Computed values

At the GGA-PBE level, the neutral arsenic self-interstitial in rhombohedral GaAlAsSb in R3m (28-atom supercell) (remark: doubtful: the moment doesn't fit the electron count, so bands are partly filled on this k-mesh) shows a net spin moment of the cell of 0.852 μB and a largest spin moment on one atom of 0.181 μB.